Na3Ca2Cl7 (I4/mmm) | mBJ | hole conductivity effective mass (directional harmonic mean): 6.872 m_e
Sc5BN6 (P3m1, no. 156) | rev-vdW-DF2 (remark: doubtful) | hole conductivity effective mass (directional harmonic mean): 2.984 m_e
Sc3AlO6 (R32, no. 155) | LDA (remark: doubtful) | hole conductivity effective mass (directional harmonic mean): 1.308 m_e
lead hafnate (PbHfO3) (Pm-3m, no. 221), in the PbTiO3 lattice | PBEsol | hole conductivity effective mass (directional harmonic mean): 0.380 m_e